hcp Mg / DFT (PBEsol) / min. optical phonon freq. at Γ (imag. as negative): 131.0 cm^-1
Au<sub>3</sub>Cu<sub>3</sub>Sn<sub>2</sub> (Amm2, No. 38), -3% [010] uniaxial strain / DFT (r2SCAN) / volume: 17 Å3/atom
LiSbSe<sub>2</sub> (Cm, No. 8) / DFT (PBE) / avg. NN distance at the Sb site (3 neighbors): 2.728 Å
GeSi<sub>3</sub>C<sub>3</sub>Sn (Pm, No. 6), 2.5 GPa / DFT (LDA) / D(E) averaged from about 0.2 eV below to about 0.2 eV above E<sub>F</sub>: 0.103 states/eV per atom
Ag<sub>4</sub>CuAl<sub>5</sub> (P-6m2, No. 187) / revPBE / volume: 17 Å3/atom
Ag2AuSn (P3m1) / DFT (r2SCAN) / volume: 20 Å3/atom
Ba<sub>2</sub>InSbSe<sub>5</sub> (Cmc2<sub>1</sub>, No. 36) / PBE0@PBE / calculated min. direct gap: 2.619 eV
KBaSnNbO<sub>6</sub> (F-43m, No. 216) / MACE-MPA-0 (machine-learned potential) / min. optical phonon freq. at Γ (imag. as negative): 111.3 cm^-1